Calculated properties

Formula, Space group, Case, Theory, Remark, Specific surface energy [J/m^2]
MgCd2As2(0001), P-3m1, -, r²SCAN+rVV10, -, 0.73
Na4Pd2O(105), I4/mmm, -, DFT (r2SCAN), -, 0.51
Hf3Zr3Cu2Au, I4mm, (109) surface, DFT (r2SCAN), -, 1.79
Ti3SnO(131), Cmcm, -, DFT (r2SCAN), -, 1.44
Sr2Al(401), C2/m, -, DFT (r2SCAN), -, 0.42
orthorhombic ZnGeN2(110), -, -, DFT (r2SCAN), may be polar, 1.95
CoNiBe2(010), Pmc21, -, DFT (r2SCAN), -, 2.64
SnSi2N2(100), Cmc21, -, DFT (r2SCAN), may be polar, 1.70
Tl3ReO6(001), P-1, -, DFT (r2SCAN), -, 0.10
Co3NiSi4, R3, "(01-12) surface, no spin", DFT (r2SCAN), -, 1.73
AlSnAsO6(11-20), P312, -, DFT (r2SCAN), -, 1.58
Ba2Pt5Au, P2/m, (001) surface, DFT (r2SCAN), -, 0.80
Be2AsN3(100), Imm2, -, DFT (r2SCAN), -, 2.01
Zn2I3Cl3, C2, (20-1) surface, DFT (r2SCAN), -, 0.19
CsGaBr4(102), Pnma, -, DFT (r2SCAN), -, 0.08
TaNbN2(10-3), Pm, -, DFT (r2SCAN), -, 2.89
Sr2ZrGeO6, Fm-3m, (311) surface, DFT (r2SCAN), -, 1.36
Ga3BN4(11-1), Cm, -, DFT (r2SCAN), -, 1.39
Hf2O(0001), P-31m, -, DFT-PBEsol, -, 1.72
Rb2WO3(TeO3), P-43m, (100) surface, DFT (r2SCAN), may be polar, 0.98
Si2ON2, Pbcn, (120) surface, DFT (r2SCAN), -, 2.18
MgCu2-type ZrV2(100), -, -, DFT-PBEsol, -, 2.28
SiB2C4SOClF27(121), P1, -, r²SCAN+D4, -, 0.07
BeIn4Se7(201), C2, -, DFT (r2SCAN), -, 0.41